DFT (r2SCAN) run on (0001)-oriented Bi surface in P6_3/mmc, No. 194, 10.4-Å-thick slab finished: E_surf = 0.29 J/m2; vs measured: Bi (phase not stated): mean surface energy 0.5 J/m² (513 K)
hybrid DFT (HSE06) run on (0001)-oriented AuAl surface in P6_3/mcm, No. 193, 7.1-Å-thick slab (remark: doubtful: it includes the strain energy of another functional's geometry) finished: E_surf = 1.02 J/m2
DFT (r2SCAN) run on La2PtPd2 in Immm, (010) surface, 13.3 Å film finished: E_surf = 0.98 J/m2
DFT (PBEsol) run on (11-20)-oriented SnGeSiO6 surface in P312, No. 149, 4.8-Å-thick slab finished: E_surf = 1.42 J/m2